Calculated properties

Crystal  Symmetry  Case  Functional  Remark  CBM effective mass [m₀]  experimental value
monoclinic NaOH  P21/m  +2.25% biaxial strain in the (010) plane, other dimensions held  DFT (r2SCAN)  -  0.49  -
MgZnO2  P3m1  -1% biaxial strain in the (10-10) plane  r²SCAN+D4  -  0.33  -
rhombohedral IGZO  R3m, No. 160  -1% biaxial strain in the (0001) plane  DFT (PBE)  -  0.20  unstrained InGaZnO4 (amorphous): electron mass = 0.34 m_e
orthorhombic ordered Mo0.75W0.25S2  Imm2, No. 44  -  DFT (LDA)  doubtful  0.62  -
orthorhombic tantalum pentoxide  Pmmn, No. 59  +1.5% biaxial strain in the (100) plane  DFT (PBE)  doubtful  0.52  -
cubic ordered K1.5Li0.5O  Pn-3m, No. 224  -  DFT (PBEsol)  -  0.42  -
alpha-quartz GeO2  P3221  +1% biaxial strain in the (10-10) plane  DFT (PBE)  -  0.43  -
bismuth telluride  -  ultrathin sheet, +3% uniaxial strain along a shortest lattice vector, other dimensions held  GLLB-SC  -  0.11  -
Pb2BiTaO6  Pmm2  at 1.5 GPa  rev-vdW-DF2  -  0.51  -
monoclinic ordered Cd0.5Zn0.5S  Pm, No. 6  +0.75% biaxial strain in the (001) plane  PBE+D3(BJ)  -  0.15  -
AgAlSSe  Cc  -  DFT (PBE)  -  0.17  -
monoclinic Lu2GeSiO7  Pm, No. 6  -  DFT (PBE)  -  0.46  -
tetragonal LaYAl2O6  P4/mmm, No. 123  -  RPBE  -  0.55  -
monoclinic Ga3AsP2O12  C2, No. 5  -  DFT (PBEsol)  -  0.59  -
monoclinic GaBiAl2O6  Pm, No. 6  -  RPBE  -  2.67  -
SrCd4S5  R-3m  -  DFT (PBEsol)  -  0.26  -
orthorhombic Sr2TiHfO6  Amm2, No. 38  -  DFT (r2SCAN)  doubtful  1.91  -
monoclinic Zr3GeSi2N8  Pm, No. 6  -  DFT (PBEsol)  -  0.47  -
orthorhombic ordered Ta0.5Nb0.5N  Imm2, No. 44  -  revTPSS  -  0.45  -
GaPO4  C2221  -  DFT (PBEsol)  -  0.54  -
hexagonal BiTeF  P63mc, No. 186  -  DFT (r2SCAN)  -  0.28  -
orthorhombic KLaHf2O6  Amm2, No. 38  -  DFT (r2SCAN)  -  0.66  -
Ba3HfTi2O9  Pmm2  +1.6% biaxial strain in the (001) plane, other dimensions held  DFT (r2SCAN)  -  0.91  -
GeSi3O8  P2/m  +1% biaxial strain in the (010) plane  DFT (PBEsol)  -  0.45  -
rhombohedral SrPbAsI  R3m, No. 160  -  optB88-vdW  -  0.32  -
titanium dioxide-II  Pbcn, No. 60  +3% biaxial strain in the (010) plane, other dimensions held  vdW-DF-cx  doubtful  1.92  unstrained TiO2 (anatase, I41/amd): electron mass = 1 m_e (approximate)
trigonal GaAl3B2N6  P3m1, No. 156  -  DFT (PBEsol)  -  0.40  -
LiBiSCl2  Cmcm  -  DFT (r2SCAN)  -  0.41  -
gallium telluride  -  ultrathin sheet, +3% uniaxial strain in its plane, at right angles to a shortest lattice vector  WC  doubtful  0.28  -
Ga2AlSbAs2  Cm  +2% biaxial strain in the (001) plane  DFT (LDA)  -  0.04  -
monoclinic ordered Ga1.5Al0.5O3  Cm, No. 8  +0.8% uniaxial strain along [010]  PBEsol+D3  -  0.25  -
W3MoS7Te  -  ultrathin sheet  PW91  -  0.38  -